Crystal, Symmetry, System, Theory, Remark, Result
Sc4AuZnGa2, R-3m, "Li substituting for Zn, 1 in 4", HSE06, -, density of states within about 0.4 eV of the Fermi level 0.434 states/eV per atom
Ag3Ba4Ga, Pmm2, "neutral silver vacancy (V(Ag)) (site 1 of 3), 32-site supercell", r2SCAN, -, largest shift of a host atom 0.109 Å
GePt2Sn, Pmmn, -, PBEsol, -, volume 18.4 Å³ per atom
CdMg2S3 (010) surface, Fdd2, 18.1-Å-thick slab, HLE17, -, electron affinity 4.20 eV
Cu5Ta, -, "(101)-oriented film, thickness ≈ 10 Å, indexed as {301} in the underlying tetragonal cell", r2SCAN, -, work function 4.50 eV
Sc3Ga4AlAs8, Pm, -, SCAN, doubtful: it includes the strain energy of another functional's geometry, formation energy -0.58 eV per atom
LaPd, Pnma, "gold-on-palladium substitution (Au(Pd)), 1 out of 16", r2SCAN, -, lattice constant a 7.489 Å; lattice constant b 4.736 Å; lattice constant c 5.792 Å; mean distance from the doped site to its 9 nearest neighbours 3.136 Å; change in volume per atom 0.556 %
6H-Ba3CaO9Ru2, -, -, PBEsol+DMFT, not the ground state, largest lasting moment of a d shell in the paramagnet 1.582 μB; largest instantaneous moment of a d shell 2.136 μB
CuPt9Zn2, P4/mmm, "gold-on-zinc substitution (Au(Zn)), 12.5% Au substitution", PBEsol, -, density of states within about 0.4 eV of the Fermi level 0.784 states/eV per atom
CuPd2Sc, -, "(100)-oriented film, thickness ≈ 10 Å, indexed as {110} in the underlying tetragonal cell", r2SCAN, -, work function 3.86 eV
K2S2Sc2SeTe, Cm, -, PBEsol, -, bulk modulus 42 GPa
HfSi8Zr3, Cm, -, PBEsol, -, volume 16.2 Å³ per atom
MgMn2O8, -, "rhenium-on-manganese substitution (Re(Mn)) in a sheet, 1 out of 6", r2SCAN+rVV10, doubtful, ionization energy 8.83 eV
ScSe2Y, R-3m, -, r2SCAN, -, lattice constant a 3.974 Å; lattice constant c 19.40 Å
CsLiMgS2, I-4m2, -, SCAN+rVV10, -, hole mass (harmonic mean over directions) 1.610 m_e
Al7Co5Ni2, P-1, -, HSE06, -, density of states within about 0.4 eV of the Fermi level 0.256 states/eV per atom; spin polarisation near the Fermi level 4.64 %; largest spin moment on one atom 1.202 μB